r2SCAN gives PbGeS2 (space group R-3m) an average volume per atom of 23 Å^3/atom.